DFT results

Compound	Symmetry	Functional	Remark	Result
trigonal HgAsO3	P-31m	r²SCAN+rVV10	-	hole mass in the heaviest direction 1.83 mₑ; holes' distance to the next band at their edge 0.97 eV; electrons' least distance to the next band, among the states near their edge 3.61 eV; holes' least distance to the next band, among the states near their edge 0.79 eV
Lu2In4O9	P-3c1	DFT-r2SCAN	-	hole mass in the heaviest direction 36.54 mₑ; holes' distance to the next band at their edge 0.00 eV; electrons' least distance to the next band, among the states near their edge 0.92 eV; holes' least distance to the next band, among the states near their edge 0.00 eV; distance from the electrons' edge to the other spin's 0.00 eV; distance from the holes' edge to the other spin's 0.00 eV
BiF3	Fm-3m	DFT-r2SCAN	-	hole mass in the heaviest direction 2.07 mₑ; holes' distance to the next band at their edge 0.51 eV; electrons' least distance to the next band, among the states near their edge 2.37 eV; holes' least distance to the next band, among the states near their edge 0.15 eV; mean mass of the heavier carrier 2.07 mₑ; ratio of the heavier carrier's mean mass to the lighter one's 3.56
triclinic NbSe2Br2	P-1	r²SCAN+rVV10	-	hole mass in the heaviest direction 6.51 mₑ; holes' distance to the next band at their edge 1.12 eV; electrons' least distance to the next band, among the states near their edge 0.59 eV; holes' least distance to the next band, among the states near their edge 0.78 eV; electron mass in the lightest direction within the layers 0.62 mₑ; ratio of the heaviest to the lightest electron mass within the layers 4.4
Ca3Sn4Te7	R3	r²SCAN+rVV10	-	hole mass in the heaviest direction 0.34 mₑ; holes' distance to the next band at their edge 0.57 eV; electrons' least distance to the next band, among the states near their edge 0.05 eV; holes' least distance to the next band, among the states near their edge 0.30 eV; complexity factor of the electrons 9.7
cubic Li3VSe4	P-43m	DFT-r2SCAN	-	hole mass in the heaviest direction 1.639 mₑ; holes' distance to the next band at their edge 0.57 eV; complexity factor of the electrons 1.7
orthorhombic bismuth sulfoiodide (BiSI)	Pmmn	DFT-r2SCAN	-	hole mass in the heaviest direction 8.00 mₑ; density-of-states mass of the holes 2.94 mₑ; holes' distance to the next band at their edge 0.27 eV; holes' least distance to the next band, among the states near their edge 0.00 eV; mean electron mass within the layers 0.16 mₑ
In3ICl2	Cmcm	r²SCAN+rVV10	-	hole mass in the heaviest direction 14.79 mₑ; holes' distance to the next band at their edge 0.71 eV; electrons' least distance to the next band, among the states near their edge 0.26 eV; holes' least distance to the next band, among the states near their edge 0.43 eV; mean hole mass within the layers 0.34 mₑ
cubic AgIn2SbBr6	Fm-3m	r²SCAN+rVV10	-	hole mass in the heaviest direction 0.38 mₑ; holes' distance to the next band at their edge 1.24 eV; electrons' least distance to the next band, among the states near their edge 1.01 eV; holes' least distance to the next band, among the states near their edge 1.14 eV; greatest mass of either carrier in any direction 0.38 mₑ; greater of the two carriers' density-of-states masses 0.96 mₑ
Ag2FeGaS4	I-4	r²SCAN+rVV10	-	hole mass in the heaviest direction 4.02 mₑ; holes' distance to the next band at their edge 0.08 eV; electrons' least distance to the next band, among the states near their edge 0.00 eV; holes' least distance to the next band, among the states near their edge 0.00 eV
orthorhombic W2SBr2	Cmcm	r²SCAN+rVV10	or more	hole mass in the heaviest direction 50 mₑ
monoclinic Li5SbO5	C2/m	DFT-r2SCAN	-	hole mass in the heaviest direction 4.38 mₑ; holes' distance to the next band at their edge 0.85 eV; electrons' least distance to the next band, among the states near their edge 2.07 eV; holes' least distance to the next band, among the states near their edge 0.01 eV; distance from the electrons' edge to the other spin's 0.00 eV; distance from the holes' edge to the other spin's 0.00 eV